Fm-3m LiF(100) on P212121 BaSiO3(001) by r²SCAN+rVV10 with HSE06 band edges => valence band discontinuity ΔE_v (positive if higher in LiF) -2.42 eV, conduction band discontinuity ΔE_c (positive if higher in LiF) 2.97 eV
MoO₂ (100) (P4₂/mnm)/Ca₃WO₆ (101̄) (P2₁/c) junction by r²SCAN+rVV10 (remark: this method failed a lab check: work of separation) => W_sep 1.89 J m⁻²
Fm-3m CaO(100) on Pm-3m K3AuO(110), fit 2 by r²SCAN+rVV10 with HSE06 band edges => valence band discontinuity ΔE_v (positive if higher in CaO) -1.03 eV, conduction band discontinuity ΔE_c (positive if higher in CaO) 2.87 eV
Ir (001)/polar orthorhombic hafnia-structured ZrO₂ (110) interface by r²SCAN+rVV10 => interfacial spacing d 2.06 Å
Sb₂Se₃ (100) (Pnma)/Bi₂S₃ (100) (Pnma) junction by r²SCAN+rVV10 with HSE06 band edges => valence band discontinuity ΔE_v (positive if higher in Sb₂Se₃) 0.498 eV, conduction band discontinuity ΔE_c (positive if higher in Sb₂Se₃) 0.213 eV
NdPdBi (110) (F4̄3m)/ZnCN₂ (110) (I4̄2d) junction by r²SCAN+rVV10 => W_sep 0.871 J m⁻², shortest film–substrate distance 2.29 Å, interface dipole potential step ΔV -1.02 eV
Ca₂O₆PbTi in Pmn2₁, no. 31 by PBEsol => shear modulus of elasticity 75 GPa, E 194 GPa
Gd on CdTe(001) by r²SCAN => interfacial energy σ -1.84 J m⁻²
AlP (100) (F4̄3m)/TiO₂ (112) (I4₁/amd) junction by r²SCAN+rVV10 with HSE06 band edges => valence band discontinuity ΔE_v (positive if higher in AlP) 2.43 eV, conduction band discontinuity ΔE_c (positive if higher in AlP) 1.10 eV
BrCLa₂ in R3̄m, no. 166 by r²SCAN+rVV10 => volume per atom 24.7 A^3/atom
BCNbSc in Cmcm, no. 63 by r²SCAN => volume per atom 12.3 A^3/atom
InAs (111)A (F4̄3m)/Ge₂Sb₂Te₅ (0001) (P3̄m1) junction by r²SCAN+rVV10 with HSE06 band edges => valence band discontinuity ΔE_v (positive if higher in InAs) 0.304 eV, conduction band discontinuity ΔE_c (positive if higher in InAs) 0.261 eV